Relaxed structures from a DFT study of the reaction O-H* + InMe3 → O-InMe2* + CH4 (first ligand exchange) on hydroxylated monoclinic ZrO2(001), with 7.5 bridging OH per nm²

They can include metastable forms, forms that only their symmetry keeps from distorting, and reference structures, such as a clean host or a free molecule. Many lattices were held, and may come from another functional. Learned potentials proposed many of the starting structures, and made any amorphous part.

A slab (3 C, 25 H, 1 In, 72 O and 32 Zr atoms), relaxed in r2SCAN+rVV10 with the first 36 atoms held:
133
Lattice="10.2553 0 0 0 10.4642 0 0 0 27.5" pbc="T T F"
H 3.344 1.965 6.001
H 8.471 1.965 6.001
H 3.344 7.197 6
H 8.47 7.197 6.002
O 3.894 1.322 6.456
O 9.021 1.323 6.457
O 3.894 6.554 6.456
O 9.021 6.554 6.456
H 0.603 0.282 6.557
H 5.73 0.278 6.562
H 0.602 5.511 6.561
H 5.73 5.51 6.561
O 4.349 3.903 6.783
O 9.478 3.904 6.783
O 4.349 9.136 6.783
O 9.477 9.136 6.783
O 1.222 0.825 7.076
O 6.349 0.824 7.078
O 1.222 6.057 7.077
O 6.349 6.056 7.077
Zr 3.026 5.014 7.702
Zr 8.153 5.014 7.702
Zr 3.026 10.246 7.702
Zr 8.154 10.246 7.702
Zr 5.121 2.435 7.93
Zr 10.249 2.435 7.93
Zr 5.122 7.667 7.93
Zr 10.249 7.667 7.93
O 1.74 3.493 8.247
O 6.868 3.492 8.246
O 1.74 8.725 8.247
O 6.868 8.724 8.246
O 3.649 1.244 9.036
O 8.777 1.244 9.037
O 3.649 6.476 9.036
O 8.777 6.476 9.036
O 4.072 3.925 9.335
O 9.198 3.925 9.338
O 4.071 9.158 9.339
O 9.2 9.158 9.338
O 0.861 1.643 9.849
O 5.986 1.643 9.849
O 0.859 6.876 9.848
O 5.989 6.874 9.846
Zr 2.503 2.799 10.24
Zr 7.628 2.799 10.239
Zr 2.499 8.034 10.24
Zr 7.629 8.032 10.239
Zr 4.762 0.223 10.68
Zr 9.893 0.222 10.678
Zr 4.763 5.453 10.673
Zr 9.888 5.454 10.676
O 1.318 4.284 10.99
O 6.445 4.285 10.992
O 1.323 9.524 10.994
O 6.448 9.521 10.988
O 3.185 1.336 11.641
O 8.318 1.337 11.631
O 3.19 6.568 11.626
O 8.317 6.568 11.63
O 3.665 3.872 11.913
O 8.788 3.877 11.921
O 3.664 9.113 11.924
O 8.796 9.107 11.919
O 0.399 0.919 12.581
O 5.527 0.92 12.572
O 0.402 6.15 12.565
O 5.526 6.154 12.569
Zr 2.104 4.999 12.864
Zr 7.221 4.992 12.877
Zr 2.1 10.23 12.885
Zr 7.229 10.226 12.873
Zr 4.348 2.419 13.32
Zr 9.464 2.422 13.315
Zr 4.358 7.664 13.31
Zr 9.48 7.652 13.31
O 6.005 3.546 13.683
O 0.88 3.555 13.68
O 0.91 8.757 13.665
O 6.023 8.778 13.67
O 7.883 1.296 14.226
O 2.776 6.537 14.218
O 7.898 6.528 14.224
O 2.76 1.307 14.258
O 3.219 3.992 14.483
O 8.337 3.982 14.502
O 3.236 9.243 14.518
O 8.353 9.215 14.499
O 5.059 1.77 15.341
O 10.181 1.792 15.325
O 5.074 7.023 15.32
O 10.214 6.988 15.322
Zr 1.697 2.807 15.581
Zr 6.839 2.795 15.628
Zr 1.727 8.005 15.601
Zr 6.857 8.019 15.605
Zr 3.829 5.453 15.837
Zr 3.8 0.231 15.898
Zr 8.918 0.232 15.86
Zr 8.928 5.454 15.862
O 0.497 9.646 16.344
O 0.513 4.453 16.421
O 5.686 4.49 16.381
O 5.634 9.656 16.379
O 2.314 1.258 16.806
O 7.599 1.343 16.794
H 1.157 5.104 16.777
O 2.474 6.526 16.787
O 7.595 6.56 16.792
H 1.094 10.243 16.84
H 6.299 5.085 16.858
O 3.024 3.825 16.96
H 6.212 10.192 16.955
O 8.1 3.9 17.085
O 2.947 9.112 17.081
O 8.066 9.142 17.082
H 8.617 3.247 17.565
H 3.468 8.475 17.579
H 8.598 8.523 17.591
H 2.84 3.764 17.909
H 5.073 1.423 18.221
C 4.594 0.872 19.044
H 4.868 10.281 18.976
H 10.168 0.11 19.125
In 2.434 1.241 19.106
H 0.971 3.661 19.061
H 1.108 9.259 19.133
C 0.874 10.245 19.537
C 1.778 3.271 19.69
H 2.554 4.041 19.776
H 5.056 1.269 19.952
H 0.739 10.156 20.619
H 1.362 3.152 20.695

A slab (3 C, 25 H, 1 In, 72 O and 32 Zr atoms), relaxed in r2SCAN+rVV10 with the first 36 atoms held:
133
Lattice="10.2553 0 0 0 10.4642 0 0 0 27.5" pbc="T T F"
H 3.344 1.965 6.001
H 8.471 1.965 6.001
H 3.344 7.197 6
H 8.47 7.197 6.002
O 3.894 1.322 6.456
O 9.021 1.323 6.457
O 3.894 6.554 6.456
O 9.021 6.554 6.456
H 0.603 0.282 6.557
H 5.73 0.278 6.562
H 0.602 5.511 6.561
H 5.73 5.51 6.561
O 4.349 3.903 6.783
O 9.478 3.904 6.783
O 4.349 9.136 6.783
O 9.477 9.136 6.783
O 1.222 0.825 7.076
O 6.349 0.824 7.078
O 1.222 6.057 7.077
O 6.349 6.056 7.077
Zr 3.026 5.014 7.702
Zr 8.153 5.014 7.702
Zr 3.026 10.246 7.702
Zr 8.154 10.246 7.702
Zr 5.121 2.435 7.93
Zr 10.249 2.435 7.93
Zr 5.122 7.667 7.93
Zr 10.249 7.667 7.93
O 1.74 3.493 8.247
O 6.868 3.492 8.246
O 1.74 8.725 8.247
O 6.868 8.724 8.246
O 3.649 1.244 9.036
O 8.777 1.244 9.037
O 3.649 6.476 9.036
O 8.777 6.476 9.036
O 4.073 3.926 9.331
O 9.198 3.925 9.337
O 4.069 9.157 9.341
O 9.199 9.158 9.337
O 0.862 1.639 9.844
O 0.861 6.873 9.846
O 5.988 6.876 9.846
O 5.985 1.643 9.851
Zr 2.502 2.8 10.236
Zr 7.629 2.798 10.239
Zr 2.499 8.032 10.242
Zr 7.63 8.031 10.239
Zr 4.761 0.218 10.68
Zr 9.891 0.224 10.676
Zr 4.764 5.453 10.672
Zr 9.887 5.455 10.677
O 1.314 4.284 10.991
O 6.451 4.292 10.985
O 1.317 9.516 10.999
O 6.447 9.517 10.991
O 3.187 1.334 11.636
O 8.318 1.335 11.629
O 3.188 6.564 11.631
O 8.313 6.568 11.631
O 3.667 3.871 11.896
O 8.793 3.877 11.92
O 3.659 9.103 11.931
O 8.793 9.109 11.92
O 0.408 0.935 12.566
O 5.525 0.912 12.572
O 5.521 6.147 12.577
O 0.402 6.165 12.567
Zr 2.11 5.012 12.857
Zr 7.223 4.993 12.874
Zr 2.096 10.227 12.88
Zr 7.227 10.225 12.874
Zr 4.35 2.424 13.303
Zr 9.477 2.426 13.316
Zr 4.348 7.646 13.336
Zr 9.475 7.659 13.319
O 6.024 3.524 13.66
O 0.882 3.576 13.69
O 0.88 8.793 13.693
O 6.009 8.781 13.685
O 2.766 1.304 14.25
O 7.903 1.3 14.219
O 2.755 6.532 14.239
O 7.886 6.535 14.226
O 3.238 4 14.445
O 8.34 3.987 14.502
O 3.22 9.228 14.515
O 8.343 9.222 14.499
O 5.071 1.77 15.33
O 10.214 1.778 15.328
O 10.187 7.017 15.339
O 5.054 7.031 15.356
Zr 1.734 2.847 15.565
Zr 6.848 2.785 15.606
Zr 1.716 8.019 15.628
Zr 6.834 8.023 15.612
Zr 3.823 0.215 15.859
Zr 8.95 0.226 15.852
Zr 3.776 5.415 15.893
Zr 8.91 5.463 15.861
O 0.473 4.452 16.41
O 5.67 4.466 16.352
O 0.525 9.676 16.439
O 5.654 9.701 16.412
O 2.429 1.292 16.839
O 7.596 1.308 16.777
H 1.122 5.056 16.828
H 6.272 5.076 16.824
O 2.426 6.563 16.802
O 7.571 6.556 16.799
H 6.288 10.32 16.835
H 1.147 10.287 16.883
O 2.94 3.868 16.961
O 8.075 3.888 17.087
O 2.996 9.137 17.105
O 8.096 9.127 17.075
H 8.643 3.247 17.526
H 3.553 8.464 17.509
H 8.644 8.472 17.517
H 5.525 6.648 18.527
In 2.98 2.516 18.627
H 5.697 2.659 18.553
H 5.231 0.956 18.724
H 3.831 6.167 18.896
C 5.013 1.975 19.058
H 0.569 3.642 19.101
H 5.192 5.048 19.216
C 4.875 6.092 19.208
H 0.443 1.882 19.317
C 1.049 2.765 19.54
H 5.206 2.016 20.131
H 4.981 6.51 20.209
H 1.093 2.886 20.623

A slab (3 C, 25 H, 1 In, 72 O and 32 Zr atoms), relaxed in r2SCAN+rVV10 with the first 36 atoms held:
133
Lattice="10.2553 0 0 0 10.4642 0 0 0 27.5" pbc="T T F"
H 3.344 1.965 6.001
H 8.471 1.965 6.001
H 3.344 7.197 6
H 8.47 7.197 6.002
O 3.894 1.322 6.456
O 9.021 1.323 6.457
O 3.893 6.554 6.456
O 9.021 6.554 6.457
H 0.603 0.282 6.557
H 5.73 0.278 6.562
H 0.602 5.511 6.561
H 5.73 5.51 6.561
O 4.349 3.903 6.783
O 9.478 3.904 6.783
O 4.349 9.136 6.783
O 9.477 9.136 6.783
O 1.222 0.825 7.076
O 6.349 0.824 7.077
O 1.222 6.057 7.077
O 6.349 6.056 7.077
Zr 3.026 5.014 7.702
Zr 8.153 5.014 7.702
Zr 3.026 10.246 7.702
Zr 8.154 10.246 7.702
Zr 5.121 2.435 7.93
Zr 10.249 2.435 7.93
Zr 5.122 7.667 7.93
Zr 10.249 7.667 7.93
O 1.74 3.493 8.247
O 6.868 3.492 8.246
O 1.74 8.725 8.247
O 6.868 8.724 8.246
O 3.649 1.244 9.036
O 8.777 1.244 9.037
O 3.649 6.476 9.036
O 8.777 6.476 9.037
O 4.072 3.926 9.337
O 9.198 3.926 9.339
O 4.07 9.157 9.337
O 9.199 9.157 9.335
O 0.861 1.642 9.844
O 5.987 1.644 9.845
O 0.859 6.875 9.846
O 5.988 6.875 9.847
Zr 2.502 2.8 10.238
Zr 7.626 2.801 10.24
Zr 2.5 8.031 10.238
Zr 7.63 8.03 10.239
Zr 4.761 0.222 10.675
Zr 9.891 0.221 10.673
Zr 4.765 5.454 10.677
Zr 9.89 5.455 10.679
O 1.32 4.289 10.987
O 6.45 4.292 10.993
O 1.319 9.518 10.991
O 6.447 9.517 10.988
O 3.19 1.337 11.63
O 8.319 1.337 11.625
O 3.191 6.57 11.631
O 8.313 6.568 11.641
O 3.668 3.876 11.917
O 8.791 3.881 11.924
O 3.662 9.11 11.921
O 8.793 9.105 11.914
O 0.4 0.922 12.567
O 5.532 0.921 12.56
O 0.401 6.153 12.57
O 5.528 6.153 12.578
Zr 2.102 4.994 12.872
Zr 7.227 4.998 12.884
Zr 2.094 10.223 12.877
Zr 7.232 10.231 12.863
Zr 4.353 2.419 13.309
Zr 9.487 2.43 13.308
Zr 4.337 7.654 13.316
Zr 9.476 7.65 13.321
O 0.897 3.547 13.669
O 6.037 3.525 13.665
O 0.876 8.779 13.683
O 6.007 8.789 13.682
O 2.772 1.295 14.222
O 7.905 1.304 14.217
O 2.757 6.526 14.227
O 7.887 6.538 14.26
O 3.227 3.982 14.499
O 8.363 4.01 14.519
O 3.21 9.213 14.504
O 8.347 9.223 14.483
O 5.091 1.748 15.315
O 10.205 1.786 15.314
O 5.055 7.022 15.325
O 10.187 7 15.341
Zr 1.73 2.786 15.602
Zr 6.857 2.77 15.598
Zr 1.711 8.026 15.628
Zr 6.826 8.038 15.583
Zr 8.958 0.221 15.835
Zr 3.802 0.221 15.862
Zr 3.79 5.464 15.861
Zr 8.924 5.463 15.9
O 5.619 4.404 16.346
O 0.5 4.416 16.381
O 0.559 9.72 16.38
O 5.641 9.682 16.429
O 2.471 1.331 16.79
O 7.608 1.295 16.787
O 7.45 6.498 16.812
O 2.476 6.579 16.796
H 6.284 10.329 16.789
H 6.209 4.978 16.873
H 1.172 10.308 16.866
H 1.075 4.936 16.973
O 8.155 9.058 16.96
O 2.93 3.914 17.083
O 8.063 3.882 17.085
O 2.97 9.135 17.087
H 8.583 3.243 17.581
H 3.459 3.295 17.596
H 3.489 8.484 17.569
H 7.984 8.99 17.91
H 10.189 6.585 18.259
H 9.94 4.975 18.99
H 4.986 5.424 19.089
C 9.694 6.036 19.074
In 7.547 6.472 19.116
H 6.196 8.967 19.097
H 6.135 4.067 19.155
C 5.926 5.071 19.528
C 6.986 8.526 19.715
H 7.806 9.248 19.801
H 10.166 6.407 19.987
H 5.766 5.013 20.609
H 6.569 8.424 20.722

A slab (3 C, 25 H, 1 In, 72 O and 32 Zr atoms), relaxed in r2SCAN+rVV10 with the first 36 atoms held:
133
Lattice="10.2553 0 0 0 10.4642 0 0 0 27.5" pbc="T T F"
H 3.344 1.965 6.001
H 8.471 1.965 6.001
H 3.344 7.197 6
H 8.47 7.197 6.002
O 3.894 1.322 6.456
O 9.021 1.323 6.457
O 3.893 6.554 6.456
O 9.021 6.554 6.457
H 0.603 0.282 6.557
H 5.73 0.278 6.562
H 0.602 5.511 6.561
H 5.73 5.51 6.561
O 4.349 3.903 6.783
O 9.478 3.904 6.783
O 4.349 9.136 6.783
O 9.477 9.136 6.783
O 1.222 0.825 7.076
O 6.349 0.824 7.077
O 1.222 6.057 7.077
O 6.349 6.056 7.077
Zr 3.026 5.014 7.702
Zr 8.153 5.014 7.702
Zr 3.026 10.246 7.702
Zr 8.154 10.246 7.702
Zr 5.121 2.435 7.93
Zr 10.249 2.435 7.93
Zr 5.122 7.667 7.93
Zr 10.249 7.667 7.93
O 1.74 3.493 8.247
O 6.868 3.492 8.246
O 1.74 8.725 8.247
O 6.868 8.724 8.246
O 3.649 1.244 9.036
O 8.777 1.244 9.037
O 3.649 6.476 9.036
O 8.777 6.476 9.037
O 4.071 3.926 9.337
O 9.2 3.927 9.336
O 4.071 9.158 9.337
O 9.199 9.157 9.336
O 0.862 1.641 9.844
O 5.986 1.646 9.849
O 0.86 6.874 9.846
O 5.987 6.878 9.847
Zr 2.501 2.801 10.24
Zr 7.63 2.801 10.239
Zr 2.502 8.032 10.239
Zr 7.629 8.032 10.24
Zr 4.762 0.222 10.676
Zr 9.892 0.222 10.674
Zr 4.763 5.455 10.676
Zr 9.891 5.456 10.678
O 1.319 4.287 10.994
O 6.452 4.295 10.985
O 1.317 9.513 10.997
O 6.449 9.52 10.99
O 3.191 1.339 11.629
O 8.319 1.335 11.627
O 3.19 6.571 11.631
O 8.316 6.569 11.636
O 3.666 3.88 11.919
O 8.795 3.876 11.914
O 3.665 9.109 11.919
O 8.794 9.109 11.918
O 0.408 0.927 12.564
O 5.526 0.913 12.574
O 5.526 6.149 12.575
O 0.403 6.161 12.573
Zr 2.102 4.998 12.878
Zr 7.231 5 12.871
Zr 2.101 10.226 12.877
Zr 7.229 10.229 12.871
Zr 4.354 2.427 13.311
Zr 9.49 2.426 13.307
Zr 4.348 7.656 13.314
Zr 9.48 7.663 13.321
O 6.035 3.533 13.659
O 0.892 3.555 13.684
O 0.877 8.795 13.7
O 6.025 8.765 13.677
O 2.772 1.301 14.225
O 7.911 1.304 14.22
O 2.772 6.534 14.229
O 7.897 6.538 14.249
O 3.227 3.991 14.502
O 8.361 4 14.488
O 3.219 9.219 14.496
O 8.344 9.228 14.494
O 5.077 1.787 15.324
O 10.213 1.774 15.329
O 5.076 7.01 15.335
O 10.197 7.008 15.341
Zr 1.734 2.786 15.618
Zr 6.862 2.772 15.593
Zr 1.729 8.023 15.632
Zr 6.845 8.024 15.602
Zr 3.814 0.226 15.854
Zr 8.953 0.219 15.858
Zr 8.964 5.437 15.851
Zr 3.807 5.459 15.867
O 5.683 9.722 16.339
O 5.649 4.427 16.37
O 0.539 4.456 16.405
O 0.53 9.679 16.439
O 2.48 1.328 16.793
O 7.592 1.299 16.782
H 6.28 5.047 16.79
O 2.427 6.53 16.784
O 7.54 6.479 16.819
H 6.306 10.33 16.792
H 1.162 5.07 16.851
H 1.153 10.256 16.923
O 8.132 3.865 17.028
O 8.107 9.083 17.027
O 2.979 3.896 17.082
O 3 9.118 17.059
H 3.509 3.255 17.563
H 8.54 3.267 17.659
H 3.501 8.553 17.663
H 8.564 8.572 17.707
H 4.6 7.018 18.447
H 5.455 8.591 18.513
H 9.883 7.305 18.706
C 5.335 7.62 18.998
H 6.309 3.906 19.113
In 7.226 6.513 19.147
C 9.165 7.477 19.52
H 9.102 8.556 19.694
C 6.924 4.462 19.824
H 7.864 3.924 19.967
H 4.921 7.78 19.997
H 9.611 7.034 20.414
H 6.397 4.484 20.782

A slab (3 C, 25 H, 1 In, 72 O and 32 Zr atoms), relaxed in r2SCAN+rVV10 with the first 36 atoms held:
133
Lattice="10.2553 0 0 0 10.4642 0 0 0 27.5" pbc="T T F"
H 3.344 1.965 6.001
H 8.471 1.965 6.001
H 3.344 7.197 6
H 8.47 7.197 6.002
O 3.894 1.322 6.456
O 9.021 1.323 6.457
O 3.893 6.554 6.456
O 9.021 6.554 6.457
H 0.603 0.282 6.557
H 5.73 0.278 6.562
H 0.602 5.511 6.561
H 5.73 5.51 6.561
O 4.349 3.903 6.783
O 9.478 3.904 6.783
O 4.349 9.136 6.783
O 9.477 9.136 6.783
O 1.222 0.825 7.076
O 6.349 0.824 7.077
O 1.222 6.057 7.077
O 6.349 6.056 7.077
Zr 3.026 5.014 7.702
Zr 8.153 5.014 7.702
Zr 3.026 10.246 7.702
Zr 8.154 10.246 7.702
Zr 5.121 2.435 7.93
Zr 10.249 2.435 7.93
Zr 5.122 7.667 7.93
Zr 10.249 7.667 7.93
O 1.74 3.493 8.247
O 6.868 3.492 8.246
O 1.74 8.725 8.247
O 6.868 8.724 8.246
O 3.649 1.244 9.036
O 8.777 1.244 9.037
O 3.649 6.476 9.036
O 8.777 6.476 9.037
O 4.072 3.926 9.337
O 9.198 3.926 9.339
O 4.071 9.157 9.336
O 9.2 9.157 9.335
O 0.861 1.643 9.845
O 5.986 1.646 9.846
O 0.859 6.876 9.846
O 5.987 6.877 9.848
Zr 2.502 2.801 10.239
Zr 7.627 2.802 10.241
Zr 2.501 8.032 10.239
Zr 7.63 8.032 10.24
Zr 4.76 0.223 10.675
Zr 9.892 0.222 10.673
Zr 4.766 5.454 10.678
Zr 9.89 5.456 10.679
O 1.321 4.289 10.987
O 6.452 4.294 10.992
O 1.319 9.519 10.991
O 6.448 9.52 10.987
O 3.19 1.338 11.63
O 8.318 1.337 11.626
O 3.192 6.571 11.63
O 8.313 6.569 11.641
O 3.669 3.877 11.917
O 8.791 3.881 11.924
O 3.663 9.111 11.919
O 8.793 9.106 11.913
O 0.4 0.922 12.569
O 5.53 0.918 12.565
O 0.401 6.154 12.569
O 5.527 6.151 12.579
Zr 2.102 4.995 12.873
Zr 7.229 4.999 12.884
Zr 2.096 10.225 12.877
Zr 7.233 10.232 12.863
Zr 4.354 2.422 13.311
Zr 9.486 2.432 13.311
Zr 4.338 7.655 13.314
Zr 9.478 7.653 13.319
O 0.896 3.548 13.67
O 6.04 3.526 13.666
O 0.88 8.778 13.681
O 6.013 8.783 13.677
O 2.774 1.297 14.223
O 7.905 1.305 14.219
O 2.759 6.528 14.225
O 7.891 6.54 14.258
O 3.227 3.984 14.498
O 8.364 4.012 14.52
O 3.213 9.215 14.501
O 8.35 9.224 14.483
O 5.088 1.759 15.324
O 10.203 1.791 15.321
O 5.056 7.023 15.323
O 10.19 7.001 15.34
Zr 1.731 2.787 15.606
Zr 6.858 2.774 15.604
Zr 1.715 8.024 15.627
Zr 6.829 8.035 15.58
Zr 8.958 0.22 15.837
Zr 3.804 0.223 15.862
Zr 3.796 5.462 15.86
Zr 8.931 5.462 15.899
O 0.511 4.427 16.384
O 5.63 4.416 16.35
O 0.559 9.718 16.377
O 5.646 9.688 16.41
O 2.469 1.329 16.791
O 7.606 1.293 16.789
H 6.235 5.03 16.819
O 7.439 6.482 16.808
O 2.475 6.573 16.794
H 6.288 10.335 16.776
H 1.095 4.973 16.945
H 1.172 10.305 16.865
O 8.154 9.052 16.96
O 2.944 3.909 17.079
O 8.083 3.88 17.084
O 2.974 9.132 17.082
H 8.605 3.239 17.577
H 3.471 3.289 17.593
H 3.483 8.486 17.58
H 7.967 8.989 17.909
H 10.133 6.779 18.239
H 9.978 5.126 18.906
C 9.692 6.173 19.044
H 5.98 8.833 18.987
In 7.526 6.487 19.124
H 6.244 4.02 19.178
H 5.024 5.314 19.213
C 6.002 5 19.594
C 6.794 8.507 19.643
H 7.525 9.321 19.714
H 10.175 6.516 19.963
H 6.365 8.4 20.645
H 5.909 4.906 20.679

A slab (3 C, 25 H, 1 In, 72 O and 32 Zr atoms), relaxed in r2SCAN+rVV10 with the first 36 atoms held:
133
Lattice="10.2553 0 0 0 10.4642 0 0 0 27.5" pbc="T T F"
H 3.344 1.965 6.001
H 8.471 1.965 6.001
H 3.344 7.197 6
H 8.47 7.197 6.002
O 3.894 1.322 6.456
O 9.021 1.323 6.457
O 3.894 6.554 6.456
O 9.021 6.554 6.456
H 0.603 0.282 6.557
H 5.73 0.278 6.562
H 0.602 5.511 6.561
H 5.73 5.51 6.561
O 4.349 3.903 6.783
O 9.478 3.904 6.783
O 4.349 9.136 6.783
O 9.477 9.136 6.783
O 1.222 0.825 7.076
O 6.349 0.824 7.078
O 1.222 6.057 7.077
O 6.349 6.056 7.077
Zr 3.026 5.014 7.702
Zr 8.153 5.014 7.702
Zr 3.026 10.246 7.702
Zr 8.154 10.246 7.702
Zr 5.121 2.435 7.93
Zr 10.249 2.435 7.93
Zr 5.122 7.667 7.93
Zr 10.249 7.667 7.93
O 1.74 3.493 8.247
O 6.868 3.492 8.246
O 1.74 8.725 8.247
O 6.868 8.724 8.246
O 3.649 1.244 9.036
O 8.777 1.244 9.037
O 3.649 6.476 9.036
O 8.777 6.476 9.036
O 4.071 3.926 9.337
O 9.198 3.924 9.336
O 4.071 9.158 9.338
O 9.2 9.159 9.336
O 0.86 1.642 9.848
O 5.987 1.644 9.848
O 0.861 6.874 9.845
O 5.987 6.875 9.848
Zr 2.502 2.799 10.239
Zr 7.628 2.798 10.24
Zr 2.5 8.033 10.24
Zr 7.63 8.032 10.239
Zr 4.762 0.222 10.677
Zr 9.89 0.223 10.68
Zr 4.762 5.455 10.677
Zr 9.892 5.452 10.674
O 1.319 4.281 10.994
O 6.447 4.286 10.992
O 1.32 9.523 10.992
O 6.449 9.523 10.988
O 3.189 1.337 11.632
O 8.315 1.338 11.637
O 3.19 6.57 11.63
O 8.318 6.565 11.626
O 3.666 3.875 11.921
O 8.793 3.877 11.919
O 3.665 9.112 11.92
O 8.793 9.107 11.913
O 0.397 0.923 12.581
O 5.527 0.918 12.574
O 5.525 6.147 12.575
O 0.404 6.151 12.563
Zr 2.1 4.993 12.876
Zr 7.226 4.997 12.872
Zr 2.1 10.228 12.88
Zr 7.228 10.229 12.871
Zr 4.345 2.42 13.316
Zr 9.477 2.433 13.321
Zr 4.347 7.658 13.315
Zr 9.489 7.654 13.305
O 6.024 3.53 13.683
O 0.879 3.558 13.694
O 0.895 8.774 13.675
O 6.03 8.769 13.667
O 2.771 1.3 14.231
O 7.893 1.301 14.25
O 2.766 6.529 14.224
O 7.907 6.539 14.217
O 3.217 3.984 14.499
O 8.34 3.999 14.497
O 3.223 9.22 14.504
O 8.368 9.224 14.486
O 5.081 1.765 15.343
O 10.183 1.798 15.343
O 5.064 7.019 15.321
O 10.203 7.004 15.329
Zr 1.72 2.795 15.63
Zr 6.841 2.794 15.605
Zr 1.723 8.017 15.621
Zr 6.855 7.999 15.591
Zr 8.971 0.198 15.835
Zr 3.799 0.221 15.873
Zr 3.809 5.456 15.856
Zr 8.933 5.458 15.866
O 5.672 4.476 16.348
O 0.517 4.445 16.44
O 0.568 9.728 16.355
O 5.637 9.656 16.404
H 6.301 5.126 16.747
H 6.283 10.318 16.731
O 7.554 1.24 16.828
O 2.42 1.3 16.785
O 7.504 6.476 16.759
O 2.472 6.555 16.792
H 1.184 10.358 16.793
H 1.14 5.026 16.919
O 8.105 3.844 17.04
O 8.173 9.05 16.968
O 2.99 3.883 17.064
O 2.974 9.122 17.087
H 3.491 3.299 17.648
H 8.652 3.3 17.619
H 3.513 8.474 17.55
H 8.009 8.999 17.918
H 4.63 1.67 18.531
H 5.439 3.268 18.518
H 9.968 2.062 18.727
C 5.361 2.312 19.04
In 7.303 1.309 19.133
H 6.431 9.095 19.244
C 9.236 2.271 19.519
H 9.175 3.355 19.65
H 8.122 9.147 19.828
C 7.167 9.683 19.803
H 4.971 2.499 20.045
H 9.657 1.853 20.437
H 6.814 9.714 20.839

A slab (2 C, 21 H, 1 In, 72 O and 32 Zr atoms), relaxed in r2SCAN+rVV10 with the first 36 atoms held:
128
Lattice="10.2553 0 0 0 10.4642 0 0 0 27.5" pbc="T T F"
H 3.344 1.965 6.001
H 8.471 1.965 6.001
H 3.344 7.197 6
H 8.47 7.197 6.002
O 3.894 1.322 6.456
O 9.021 1.323 6.457
O 3.893 6.554 6.456
O 9.021 6.554 6.457
H 0.603 0.282 6.557
H 5.73 0.278 6.562
H 0.602 5.511 6.561
H 5.73 5.51 6.561
O 4.349 3.903 6.783
O 9.478 3.904 6.783
O 4.349 9.136 6.783
O 9.477 9.136 6.783
O 1.222 0.825 7.076
O 6.349 0.824 7.077
O 1.222 6.057 7.077
O 6.349 6.056 7.077
Zr 3.026 5.014 7.702
Zr 8.153 5.014 7.702
Zr 3.026 10.246 7.702
Zr 8.154 10.246 7.702
Zr 5.121 2.435 7.93
Zr 10.249 2.435 7.93
Zr 5.122 7.667 7.93
Zr 10.249 7.667 7.93
O 1.74 3.493 8.247
O 6.868 3.492 8.246
O 1.74 8.725 8.247
O 6.868 8.724 8.246
O 3.649 1.244 9.036
O 8.777 1.244 9.037
O 3.649 6.476 9.036
O 8.777 6.476 9.037
O 4.07 3.926 9.341
O 9.198 3.924 9.34
O 4.069 9.158 9.339
O 9.2 9.156 9.336
O 0.866 1.634 9.836
O 5.987 1.645 9.846
O 0.866 6.863 9.837
O 5.987 6.875 9.848
Zr 2.5 2.798 10.24
Zr 7.627 2.801 10.243
Zr 2.499 8.03 10.239
Zr 7.63 8.031 10.239
Zr 4.762 0.225 10.675
Zr 9.892 0.223 10.673
Zr 4.766 5.454 10.682
Zr 9.889 5.455 10.675
O 1.309 4.272 11.007
O 6.447 4.286 10.998
O 1.311 9.505 11.001
O 6.447 9.522 10.986
O 3.19 1.338 11.626
O 8.318 1.335 11.63
O 3.19 6.572 11.636
O 8.32 6.566 11.625
O 3.659 3.878 11.929
O 8.789 3.878 11.931
O 3.662 9.116 11.921
O 8.793 9.108 11.917
O 0.414 0.941 12.551
O 5.527 0.924 12.571
O 0.418 6.176 12.551
O 5.527 6.151 12.577
Zr 2.092 4.996 12.876
Zr 7.231 4.995 12.89
Zr 2.1 10.232 12.879
Zr 7.222 10.222 12.872
Zr 4.346 2.421 13.321
Zr 9.471 2.411 13.318
Zr 4.347 7.664 13.309
Zr 9.48 7.651 13.31
O 0.855 3.588 13.715
O 6.011 3.553 13.694
O 0.88 8.799 13.715
O 6.018 8.769 13.667
O 2.778 1.287 14.216
O 7.885 1.293 14.225
O 2.762 6.535 14.247
O 7.932 6.525 14.215
O 3.205 3.982 14.509
O 8.351 3.976 14.529
O 3.217 9.213 14.511
O 8.347 9.21 14.493
O 10.206 1.724 15.29
O 5.072 7.006 15.31
O 10.241 6.978 15.328
O 5.071 1.785 15.351
Zr 6.854 2.787 15.626
Zr 1.644 2.856 15.648
Zr 1.72 8.033 15.607
Zr 6.867 7.991 15.597
Zr 3.857 5.441 15.818
Zr 8.928 0.208 15.854
Zr 3.778 0.257 15.863
Zr 8.997 5.406 15.901
O 5.661 4.465 16.392
O 5.617 9.649 16.392
O 0.523 9.676 16.415
O 0.469 4.336 16.509
O 7.526 6.474 16.737
O 7.611 1.316 16.794
O 2.44 1.363 16.793
H 6.303 5.109 16.778
O 2.532 6.538 16.861
H 6.235 10.209 16.899
H 1.133 10.277 16.887
O 3.014 3.934 17.099
O 8.064 3.88 17.126
O 2.945 9.135 17.088
O 8.08 9.09 17.057
H 8.619 3.2 17.521
H 3.555 8.506 17.487
H 3.536 3.27 17.562
H 8.583 8.496 17.628
H 0.09 7.88 18.165
In 1.282 5.364 18.28
H 9.026 6.701 18.469
C 10.069 6.953 18.677
H 2.001 3.167 19.721
H 10.148 7.132 19.753
C 2.085 4.235 19.935
H 3.143 4.477 20.06
H 1.558 4.459 20.864
